Calculated properties

compound  case  functional  remark  lower limit of log10 r_uptake(W(110)) − log10 r_uptake(SiO₂) at 150 °C  lower limit of log10 r_uptake(W(110)) − log10 r_uptake(SiO₂) at 250 °C  lower limit of log10 r_uptake(W(110)) − log10 r_uptake(SiO₂) at 350 °C  orders of magnitude by which uptake on W(110) is faster than on SiO₂ at 150 °C, upper limit  orders of magnitude by which uptake on W(110) is faster than on SiO₂ at 250 °C, upper limit  orders of magnitude by which uptake on W(110) is faster than on SiO₂ at 350 °C, upper limit
clean W(110) compared with amorphous SiO₂ with an OH density of 4.1 nm⁻²  initial uptake of HfCl4 after the inhibitor butanoic acid (100 Pa; a full layer wherever it stays), precursor pressure of 10 Pa  transition-state theory on rev-vdW-DF2//r²SCAN+rVV10 (no better than guessing on published processes)  this method missed its lab check on sticking probabilities; first steps on ideal surfaces, not a film's selectivity; one patch of a glass that a learned potential made; the limits are for a further step that takes 1 s or no time; the slab has a lower form; this approach missed its lab check on selectivity; uptake on SiO2 is rough; uptake on W(110) is rough  -11.1  -5.9  -7.0  11.2  9.1  7.8